DFT results

According to PBE, indium bismuthide (InBi) in F$\bar{4}$3m, no. 216 has a lattice constant a of 6.845 Å, a density of 6.705 g/cm³, a mean distance to the nearest neighbour of 2.964 Å and a shortest distance between two atoms of 2.964 Å.